DFT results

Within HSE06+D3, WBS4 (space group P1) is found to have an E_f of -0.64 eV/atom. Hf2Zr3Ge5 (space group I4/mmm) was studied in r2SCAN, where its bulk modulus B equals 118 GPa.